Computed values

compound & system & functional & remark & result \\
\hline
porous low-k organosilicate glass (SiCOH) with two methyl groups per three Si atoms (simulated as Si$_{27}$C$_{18}$O$_{45}$H$_{54}$) & one N2 molecule & r²SCAN+rVV10 & not checked against measurements; the glass is a bond-switching model & solution energy at the lowest site (from the free gas, negative if bound, median over 5 cells) -0.20 eV; solution energy at the lowest site with zero-point energy (from the free gas, negative if bound, median over 5 cells) -0.19 eV \\
a-SiCN:H with 21 at.% H (modeled as Si$_{46}$N$_{32}$C$_{26}$H$_{28}$) & one Kr atom & r²SCAN+rVV10 & not checked against measurements; the glass is a bond-switching model; in some cells counted from a lower form of the glass & solution energy at the lowest site (from the free gas, negative if bound, median over 5 cells) -0.27 eV; solution energy at the lowest site with zero-point energy (from the free gas, negative if bound, median over 5 cells) -0.26 eV \\
bond-switching model of amorphous SiO$_{2}$ at normal density & one CH4 molecule & rev-vdW-DF2 on r²SCAN+rVV10 geometries & not checked against measurements; the glass is a bond-switching model & solution energy at the lowest site (from the free gas, negative if bound, median over 5 cells) -0.26 eV \\
SiN:H (amorphous, H content 20 at.%, model Si$_{44}$N$_{62}$H$_{26}$) & one Xe atom & rev-vdW-DF2 on r²SCAN+rVV10 geometries & not checked against measurements; the glass is a bond-switching model; in some cells counted from a lower form of the glass & solution energy at the lowest site (from the free gas, negative if bound, median over 5 cells) 0.84 eV \\
CH$_{2}$-bridged OSG (SiCOH) with CH$_{2}$ at 25% of the bridging sites (modeled as Si$_{32}$C$_{16}$O$_{48}$H$_{32}$) & one CO2 molecule & PBE0-D3(BJ) on r²SCAN+rVV10 geometries & not checked against measurements; the glass is a bond-switching model & solution energy at the lowest site (from the free gas, negative if bound, median over 5 cells) -0.40 eV \\